Formula  Space group  System  Method  Result
WGeSi  I4mm  (100) surface, 9.8 Å film  r2SCAN  E_vac − EF 4.93 eV
cubic FeCo  Pm-3m, no. 221  (110) surface, 7.9 Å film  PBEsol  magnetic moment 2.22 μB per atom